HfZrPdS6 (P1) by DFT-PBEsol → mean bond length at the Hf site for 7-fold coordination 2.590 Å